Simulation summary

1. YScInN3 [I4mm]: DFT-LDA (remark: doubtful: it includes the strain energy of another functional's geometry) E_f -1.46 eV/atom
2. ordered Hf0.5Zr0.5As2 [#31]: GGA-PBE (remark: doubtful: it includes the strain energy of another functional's geometry) E_f -0.78 eV/atom
3. m-GaTe: PBE+D3 (remark: doubtful: it includes the strain energy of another functional's geometry) E_f -0.39 eV/atom; vs experiment: formation enthalpy = -78.8 kJ/mol (298 K, calorimetry)
4. RbAlGeO4 [P63]: rSCAN (remark: doubtful: it includes the strain energy of another functional's geometry) E_f -2.44 eV/atom
5. FeSc3Y3P2 [#38]: AM05 (remark: doubtful: it includes the strain energy of another functional's geometry) E_f -0.72 eV/atom
6. ordered Hf0.8Zr0.2N [#139]: MACE-MPA-0 (machine-learned potential) E_f -1.80 eV/atom
7. ordered MgI1.75Br0.25 [#156]: PET-OMAD-S+D3(BJ) (machine-learned potential) E_f -1.46 eV/atom
8. TiPdGe [P-62m]: SevenNet-0 (machine-learned potential) E_f -0.73 eV/atom
9. RuV2WO10 [Pmn21]: r2SCAN+rVV10 E_f -1.95 eV/atom
10. CaSiTe3 [#160], nanosheet, 1 layer thick: rev-vdW-DF2 E_f -0.36 eV/atom
11. Al3Ga2ScN6 [#12]: GGA-PBE E_f -0.88 eV/atom
12. ordered Zn0.25Cd0.75 [#71]: MACE-MPA-0 (machine-learned potential) E_f 0.03 eV/atom